crystal, symmetry, system, method, result
In₂Ga₂Al₂Sb₅As, #1, -, DFT (r2SCAN), directionally averaged hole effective mass (harmonic mean) 0.105 m₀; highest Γ-point phonon frequency of the simulation cell 324.8 cm-1; mixing energy relative to InGaAlAs₃ and InGaAlSb₃ in the Cc structure 8.190 meV atom⁻¹
ordered In₀.₂₅Ga₀.₇₅N, #160, +0.75% shear strain between [1-100] and [11-20], DFT (r2SCAN), lowest ω_opt(Γ) (< 0 if imaginary) 76.05 cm-1
silver(I) selenate (Ag₂SeO₄), #70, -, evGW@r2SCAN, theoretical smallest direct gap 3.151 eV
Sc₂MoAl₂Ga, #12, -, DFT (r2SCAN), average DOS within approximately ±0.4 eV of the Fermi level 0.654 states/eV per atom; highest Γ-point phonon frequency of the simulation cell 427.6 cm-1; mixing energy relative to Sc₂MoAl₃ and Sc₂MoGa₃ in the R3̄m structure -7.756 meV atom⁻¹
Mg₃ZnSeTe₃, #8, "+1.5% biaxial strain in the (100) plane, other dimensions held", DFT-PBEsol, lowest ω_opt(Γ) (< 0 if imaginary) 40.15 cm-1
Mg₃Pt₃Ge, #166, -, mBEEF, ΔE_f -0.74 eV atom⁻¹
CrIrSe, Cmcm, -, HSE06+D3(BJ), ΔE_f 0.02 eV atom⁻¹
ordered In₀.₄Al₀.₆N, #160, +2% biaxial strain in the (0001) plane, DFT (r2SCAN), a 3.321 Å; unit-cell parameter c 40.14 Å; density 4.945 g/cm³; mean distance to the closest neighbouring atom 1.940 Å; d_min(In–first shell) 2.103 Å; largest In–ligand distance in the first coordination shell 2.184 Å
Ru₂AlP, #123, -, hybrid DFT (HSE06), average DOS within approximately ±0.2 eV of the Fermi level 0.118 states/eV per atom
SrCdCu2As2, P-3m1, -, PBEsol+SOC, average DOS within approximately ±0.2 eV of the Fermi level 0.135 states/eV per atom
SrMg₂As₂, #164, +1.5% uniaxial strain along [0001], GW (G0W0 from PBEsol), theoretical smallest direct gap 2.325 eV
SrIrNiZn, #160, -, DFT-PBEsol, "product of resistivity and electron mean free path, averaged over directions 16.84 10⁻¹⁶ Ω m²; resistivity–mean free path product in the basal plane 12.76 10⁻¹⁶ Ω m²; bulk resistivity × MFP, c direction 46.93 10⁻¹⁶ Ω m²; Poisson's ratio (Voigt–Reuss–Hill average) 0.323; polycrystalline longitudinal elastic wave velocity v_l 3.873 km/s; aggregate shear-wave velocity V_S 1.982 km/s"